Calculated properties

## Ba5 N6 Si2 (space group #19), interstitial H, at the chemical potentials of the host's decomposition phases
r2SCAN with HSE06 band edges results
remark: further charges may be stable
formation energy (charge +1, Fermi level at VBM): -0.76 eV
formation energy (charge -1, Fermi level at VBM): 2.40 eV

## Ca1 N1 O2 Ta1 (space group #26), (1 1 0) face, top layer O, then Ta, O and Ca$_{2}$ON, from the bulk band edges
HSE06 results
valence band maximum below the vacuum level: 5.9 eV